r2SCAN run on RuBe3(310) surface (Pmma) (remark: may be polar) finished: surface formation energy = 2.80 J/m²
Boltzmann equation in r2SCAN+rVV10 run on Si2TeS (P1), temperature: 300 finished: orientation-averaged phonon thermal conductivity at 300 K from r²SCAN Boltzmann transport calculations = 3.34 W/(m K), worst-direction phonon thermal conductivity kph at 300 K (Boltzmann transport, r2SCAN) = 0.68 W/(m K), ratio of maximum to minimum directional lattice thermal conductivity at 300 K from the Boltzmann transport equation with the r2SCAN functional = 6.95, mean relative phonon linewidth at 300 K (BTE, r2SCAN) = 1.13 %, ratio of coherence conductivity κc to total lattice thermal conductivity κL at 300 K (BTE with the r2SCAN functional) = 3.90 %